| compound | space group | case | theory | onset of the high-absorption region (α ≥ 10/μm) [eV] | reflectivity at 589 nm [%] | n(589 nm) | extinction coefficient k at 589 nm | n(193 nm) | extinction coefficient k at 193 nm |
|---|---|---|---|---|---|---|---|---|---|
| silver phosphide Ag3P11 | No. 8 | - | DFT-PBEsol | 1.653 | 43.22 | 4.481 | 1.236 | 1.643 | 2.294 |
| wolframite InTaO4 | P2/c | +1% biaxial strain in the (010) plane | hybrid DFT (HSE06) | 5.620 | 12.27 | 2.078 | 0.000 | 3.112 | 0.860 |
| ScInSe2O8 | No. 164 | - | DFT (r2SCAN) | 4.247 | 9.598 | 1.898 | 0.000 | 1.702 | 1.492 |
| cesium silver cadmium selenide CsAgCdSe2 | No. 119 | - | hybrid DFT (HSE06) | 3.087 | 19.45 | 2.555 | 0.221 | 2.269 | 1.340 |
| Ga2TiO5 | Cmcm | - | hybrid DFT (HSE06) | 5.109 | 11.53 | 2.028 | 0.000 | 2.086 | 0.791 |
| AgC4P3 | No. 46 | - | HSE06+D3(BJ) | 0.988 | 31.02 | 2.296 | 1.565 | 1.233 | 0.784 |
| ordered Sc0.125Al0.75Ga0.125N | No. 156 | - | rSCAN | 4.372 | 14.43 | 2.225 | 0.000 | 2.725 | 0.724 |
| NaHSe | P4mm | - | rev-vdW-DF2 | 3.679 | 12.25 | 2.071 | 0.098 | 1.818 | 1.346 |